First-principles data

crystal	system	functional	remark	result
O2_ad → 2 O_ad on Rh(211) with a preadsorbed Cl layer of 5.6 atoms nm⁻²	supercell area of 1.07 nm²	harmonic transition-state theory on RPBE//rev-vdW-DF2	any barrier to entering the layer is left out; the saddle is mainly another motion than the bond's breaking	log10 of the reactive sticking probability at 300 °C, assuming no blocking by the layer -5.8
reaction CH3CH2I* → CH3CHI* + H* on Ru(0001) precovered with 1.3 hfac per nm²	1.59 nm² cell, hfac: hexafluoroacetylacetonate	harmonic transition-state theory on rev-vdW-DF2	this method missed its lab check on clean surfaces' barriers; any barrier to entering the layer is left out; only an estimate, as no saddle converged; further bonds break past the saddle	log10 of the reactive sticking probability at 300 °C, assuming no blocking by the layer 0.0
splitting of surface-bound HCOOH into surface-bound CHOH and one oxygen adatom on iridium (211) precovered with methylcyclopentadienyl at an areal density of 1.6 nm⁻²	supercell area of 1.82 nm²	harmonic transition-state theory on optB88-vdW//rev-vdW-DF2	the same calculation in rev-vdW-DF2 missed its lab check on clean surfaces' barriers; any barrier to entering the layer is left out	log10 of the reactive sticking probability at 300 °C, assuming no blocking by the layer -0.1
reaction MoH2Cp2* → MoH2(cyclo[CCHCHCHCH])(Cp)* + H* on Mo(321) precovered with 1.8 (Cp) per nm²	supercell area of 1.67 nm²	harmonic transition-state theory on rev-vdW-DF2	this method missed its lab check on clean surfaces' barriers; any barrier to entering the layer is left out; may be too fast, as any rise to the separated fragments isn't counted	log10 of the reactive sticking probability at 300 °C, assuming no blocking by the layer 0.0
SiH4* → SiH3* + H* on Nb-precovered, Si-terminated NbSi2(10-12) (16.9 Nb/nm²)	supercell area of 1.53 nm²	harmonic transition-state theory on rev-vdW-DF2	this method missed its lab check on clean surfaces' barriers; the surface itself rearranges; counts from the reactant's rearranged layer; the layer is metastable	log10 γ at 300 °C, γ = reaction probability per gas-surface collision 0.0
scission of SiH3N(CH3)2* into N(CH3)2* and SiH3* on Si-terminated MoSi2 (112) in its tetragonal form, precovered with 19.4 Mo atoms per nm²	supercell area of 1.24 nm²	harmonic transition-state theory on r2SCAN+rVV10//rev-vdW-DF2	the same calculation in rev-vdW-DF2 missed its lab check on clean surfaces' barriers; the barrier may be too high, as the path starts above the reactants' lowest state; the surface itself rearranges; the layer rearranges into a higher form than its reference, and a lower one may exist; may be too fast, as any rise to the separated fragments isn't counted	log10 γ at 300 °C, γ = reaction probability per gas-surface collision 0.0
the reaction SiHCl3* → SiCl3* + H* on Si-terminated TaSi2(10-12) precovered with 6.5 I per nm²	1.53 nm² cell	harmonic transition-state theory on rev-vdW-DF2	this method missed its lab check on clean surfaces' barriers; the barrier may be too high, as the path starts above the reactants' lowest state; the surface itself rearranges; the layer rearranges into a higher form than its reference, and a lower one may exist; the search may have missed a lower arrangement of the layer; may be too fast, as any rise to the separated fragments isn't counted	log10 of the reactive sticking probability at 300 °C, assuming no blocking by the layer -27.2